Within r2SCAN, the (010) surface of Cd4S2SeTe [Cm] (8.6 Å film) is found to have an average nearest-neighbor distance ⟨dNN⟩ of 2.554 Å, a distance between the top and bottom atomic planes of the slab of 7.612 Å and a minimum interatomic distance of 2.454 Å. The (110) surface of chalcopyrite CuInS2 [I-42d] (3.9 Å film) was studied in PBE, where its average nearest-neighbor distance ⟨dNN⟩ equals 2.328 Å, its distance between the top and bottom atomic planes of the slab equals 2.538 Å and its minimum interatomic distance equals 2.230 Å. Within revPBE, a film, in (010) orientation, of ZrO2 (about 8 Å thick, with tin in place of the outermost zirconium) is found to have a calculated electronic band gap of 1.7 eV. A neutral carbon interstitial in TaC [P63mc] (cell size N_atoms = 32) was studied in PBE, where its D(E) averaged from about 0.4 eV below to about 0.4 eV above EF equals 0.341 states/eV per atom. Within PBEsol, the (100) surface of PtPd [C2/m] (4.6 Å film) is found to have a D(E) averaged from about 0.2 eV below to about 0.2 eV above EF of 2.220 states/eV per atom. the Pd3Rb2Se4 (010) surface [Fddd] (film thickness 11.1 Å) was studied in PBEsol, where its E_vac − EF equals 4.2 eV. A free-standing 2D crystal of BN [P-6m2] (4 layers thick) was studied in r2SCAN+rVV10 (remark: doubtful), where its VBM depth below vacuum equals 6.1 eV. the Cd2SeTe (11-20) surface [P3m1] (film thickness 4.5 Å) was studied in PBE, where its VBM depth below vacuum equals 5.7 eV. Within LDA, Al3Ga2As5 [Cm] is found to have a hole effective mass (harmonic mean over directions) of 0.151 m₀. Within PBEsol, the (11-20) surface of CdHgZn3S5 [R3m] (3.9 Å film) is found to have an average nearest-neighbor distance ⟨dNN⟩ of 2.284 Å, a distance between the top and bottom atomic planes of the slab of 2.684 Å and a minimum interatomic distance of 2.239 Å. The neutral tellurium vacancy (site 2 of 2) in a sheet of MoSeTe (cell size N_atoms = 36) was studied in PBEsol, where its calculated energy of the lowest unoccupied state relative to the highest occupied state equals 0.000 eV. Phosphorus incorporated on the sulfur sublattice in wurtzite ZnS [P63mc] (with 5.56% phosphorus) was studied in PBE, where its lattice parameter a equals 3.841 Å, its lattice parameter c equals 6.336 Å, its mean dopant–neighbour distance over the 4 closest atoms equals 2.326 Å and its relative change in mean atomic volume equals 0.179 %. Within LDA, the rutile-type RuO2 (001) surface (film thickness 6.2 Å) is found to have a D(E) averaged from about 0.2 eV below to about 0.2 eV above EF of 0.589 states/eV per atom. Within PBE, the WNb2CN2 (010) surface [Amm2] (film thickness 13.3 Å) is found to have an average nearest-neighbor distance ⟨dNN⟩ of 2.178 Å, a distance between the top and bottom atomic planes of the slab of 11.65 Å and a minimum interatomic distance of 2.099 Å. the HfCo2Si2 (100) surface [I4/mmm] (film thickness 7.4 Å) was studied in PBEsol, where its surface formation energy equals 2.9 J/m². Within LDA, the Pb2SSe (11-20) surface [R-3m] (film thickness 8.5 Å) is found to have a conduction band minimum below the vacuum level of 3.8 eV. A free-standing 2D crystal of 3R-WS2 [R3m] (3 layers thick) was studied in PBE+D3(BJ), where its electron band mass equals 0.64 m₀. In4SbAs3 [P-43m] was studied in WC, where its enthalpy of mixing ΔH_mix from the F-43m end members InSb and InAs equals 16.89 meV atom⁻¹. Within r2SCAN, the InNbTiC (11-20) surface [P-6m2] (film thickness 7.9 Å) (remark: doubtful: it includes the strain energy of another functional's geometry) is found to have a surface formation energy of 2.3 J/m². Within PBEsol, the rutile SnO2 (100) surface (film thickness 11.9 Å) is found to have a surface formation energy of 1.3 J/m². PtHfS2Se2 [Pm] was studied in LDA+SOC, where its calculated electronic band gap equals 0.4 eV. Sn6Cu2Au3Co [P-3m1] was studied in PET-OMat-S (machine-learned potential), where its volume per atom equals 21 A^3/atom. the Nb2Ti3N5 (001) surface [Immm] (film thickness 22.8 Å) was studied in PBEsol, where its average nearest-neighbor distance ⟨dNN⟩ equals 2.094 Å, its distance between the top and bottom atomic planes of the slab equals 21.22 Å and its minimum interatomic distance equals 2.045 Å. Within PBE, HfTiSi4 [F222] is found to have a D(E) averaged from about 0.4 eV below to about 0.4 eV above EF of 0.351 states/eV per atom. Within PBE+D3(BJ), a free-standing 2D crystal of Zr2Hf3S10 [C2/m] (2 layers thick) is found to have a VBM depth below vacuum of 6.3 eV. the AlGaN2 (11-20) surface [P3m1] (film thickness 4.8 Å) was studied in PBE, where its calculated electronic band gap equals 1.5 eV. The neutral manganese vacancy in Fe3Mn [P4/mmm] (manganese-rich, 32 atoms/cell) was studied in PET-OMat-S (machine-learned potential), where its formation energy equals 2.0 eV. Within PBEsol, the (10-10) surface of Cs3RbBr2I2 [R-3m] (7.4 Å film) is found to have a surface formation energy of 0.2 J/m². Cl substituting for Te in NiTeSe [P3m1] (1 in 9) was studied in r2SCAN, where its D(E) averaged from about 0.4 eV below to about 0.4 eV above EF equals 0.458 states/eV per atom. Within LDA, the neutral cadmium vacancy in ZnCdMg2O4 [P3m1] (cell size N_atoms = 32) (remark: doubtful: the moment doesn't fit the electron count, so bands are partly filled on this k-mesh) is found to have a net magnetic moment of the simulation cell (spin only) of 1.75 μB and a maximum atom-resolved spin moment of 0.364 μB. Within PBEsol, carbon incorporated on the nitrogen sublattice (site 3 of 4) in AlGa3N4 [P3m1] (substitution level 1/16) is found to have a substitutional energy of 3.6 eV. Within r2SCAN, the (010) surface plane of alumotantite (TaAlO4) (film thickness 11.3 Å) is found to have a VBM depth below vacuum of 7.4 eV.